{"compound": "monoclinic Al5 In1 N6", "space_group": "Cm", "method": "PBEsol+D3(BJ)", "calculated Eg^dir [eV]": 2.607}
{"compound": "hexagonal B2 N1 P1", "space_group": "P-6m2", "system": "at 1 GPa", "method": "HSE06", "calculated Eg^dir [eV]": 0.754}
{"compound": "orthorhombic Ag1 Cd1 O4 P1", "space_group": "Cmcm", "system": "-1.5% biaxial strain in the (001) plane", "method": "RPBE", "calculated Eg^dir [eV]": 2.018}
{"compound": "trigonal Be2 Ca1 N2", "space_group": "P-3m1", "method": "HSE06@PBE", "calculated Eg^dir [eV]": 4.511}
{"compound": "trigonal I1 Mg2 P1", "space_group": "P3m1", "method": "GW (G0W0 from PBE)", "calculated Eg^dir [eV]": 3.081}
{"compound": "tetragonal ordered Ge0.5Si0.5O2", "space_group": "P-42_1m", "system": "-1.2% biaxial strain in the (001) plane", "method": "HSE06@PBE", "calculated Eg^dir [eV]": 5.124}
{"compound": "cubic lanthanum aluminium oxide", "space_group": "Pm-3m", "system": "+3% uniaxial strain along [110], other dimensions held", "method": "HSE06", "calculated Eg^dir [eV]": 4.705, "measured": "unstrained LaAlO3 (perovskite, R-3c): band gap 5.6 eV"}
{"compound": "trigonal zinc silicon nitride", "space_group": "P3m1", "method": "HSE06@PBE", "calculated Eg^dir [eV]": 2.071}